* zinc-blende GaAs, complex formed by a H interstitial defect and an As vacancy, charge +1, spin 1/2, about Cs symmetry, nucleus: As with 4 Ga at 2.44 to 2.46 Å, 2.46 Å from the atom with the most spin: DD-PBE0 on HSE06 geometries (remark: this charge is never the stable one; the isotropic part lacks core polarization) ⁷⁵As isotropic hyperfine coupling constant a_iso 99.2 MHz, ⁷⁵As dipolar hyperfine coupling A_dip (A∥ = A_iso + 2A_dip) 21.4 MHz